PbO [Imm2, no. 44] by hybrid DFT (HSE06) → calculated bandgap 1.84 eV [experimental value: PbO (phase not stated): band gap = 2.8 eV]
As₂Te [P-3m1, no. 164] by r2SCAN+rVV10 → real dielectric function ε1(633 nm) -5.4, imaginary permittivity ε″ at 633 nm 48
CsAg2GaF6 [R-3] by DFT (r2SCAN) → Ga 4p orbital occupancy per atom 0.6, centre of gravity of the occupied Ga 4p states with respect to the top of the valence band -4.65 eV, F 2p orbital occupancy per atom 5.7, centre of gravity of the occupied F 2p states with respect to the top of the valence band -3.29 eV
C24H24Cl2CuN8O10 [P-1] by r2SCAN+rVV10 → ΔHf -0.09 eV/atom
La3ZnGa2 [P4/mmm] by DFT (r2SCAN) → minimum La–Ga interatomic distance 3.23 angstrom, minimum La–Zn interatomic distance 3.27 angstrom
YAgAu4Al2 [R-3m] by DFT (r2SCAN) → volume 18.9 Å^3/atom
Bi₁₀Te₃ [R-3m, no. 166] by r2SCAN+rVV10 → spectral reflectance R(λ) at 450 nm 77 %, spectral reflectance R(λ) at 550 nm 73 %, spectral reflectance R(λ) at 633 nm 67 %, spectral reflectance R(λ) at 650 nm 66 %
LiLu₂Ir [Fm-3m, no. 225] by DFT (r2SCAN) → ⟨V_Bader⟩(Li) 3.5 Å3, ⟨V_Bader⟩(Lu) 17.1 Å3, ⟨V_Bader⟩(Ir) 39.6 Å3